r²SCAN gives interstitial Ru in 4H-SiC (P63mc) (net spin 0 μB at charge +2 and 1 μB at charge +1) (remark: the carrier changes its orbital on the way; from an extrapolated curve; such barriers missed their lab check, and real ones can be far lower) a classical capture barrier from the configuration-coordinate curves (electron capture at charge +2) of 0.53 eV.